Calculated properties

compound  system  method  remark  result
hydroxylated α-Al2O3(0001), with 15.3 bridging OH per nm²  reaction O-H* + Ni(iPr-amd)2 → O-Ni(iPr-amd)* + HiPr-amd (first ligand exchange; iPr-amd = N,N'-diisopropylacetamidinato), 1.37 nm² cell  rev-vdW-DF2//r2SCAN+rVV10  r2SCAN+rVV10 missed its lab check on barriers; a higher saddle may lie on the way; a spin crossing wasn't calculated; crowded by its periodic images  activation barrier relative to the adsorbed state 1.36 eV; relative energy of the transition state (zero = separated reactants) -0.46 eV; Eb,rev referenced to the adsorbed products 0.57 eV
Ge(110):H (1 H per top Ge)  etch step (*Ge)(*GeH)2Ge• + CH3F(g) → (*Ge)(*GeH)2GeF + CH3(g) (the dangling bond taking F from CH3F), 1.36 nm² surface cell  HSE06-D3(BJ)//r2SCAN+rVV10 with a ωB97M-V cluster correction  r2SCAN+rVV10 missed its lab check on barriers; semilocal DFT tends to lower or remove radicals' barriers  activation barrier relative to the adsorbed reactants 1.34 eV; transition state energy ETS referenced to the free reactants 1.19 eV; reverse activation barrier with respect to the adsorbed final state 1.27 eV; overall reaction barrier, taken as the greatest climb from any state to a later one on the energy profile including desorption 1.34 eV
(101)-oriented alpha-cristobalite SiO2 with a silanol number of 4.9 OH/nm2 (all single silanols)  reaction O-Al(OiPr)2* + H2O → O-Al(OH)(OiPr)* + iPrOH (co-reactant's ligand exchange; following O-H* + Al(OiPr)3 → O-Al(OiPr)2* + iPrOH; the grafted Al is bonded to one O and one OH of the surface), 1.63 nm² supercell  HSE06-D3(BJ)//r2SCAN+rVV10  r2SCAN+rVV10 missed its lab check on barriers  energy barrier relative to the adsorbed reactants 0.31 eV; transition state energy ETS referenced to the non-interacting reactants -0.69 eV; reverse activation barrier Ea,r with respect to the adsorbed products 0.15 eV
Ag (111) surface, no adsorbates  etch step CHF3(g) → CHF2 (on 1 Ag) + F (on 3 Ag) (CHF3 breaking its C-F bond), 1.15 nm² surface cell  r2SCAN+rVV10  not checked against measurements  activation barrier relative to the adsorbed state 1.88 eV; apparent activation barrier relative to the separated reactants 1.65 eV; reverse activation barrier, Ea,rev 0.99 eV; highest overall barrier between any state and a later state on the energy profile 1.88 eV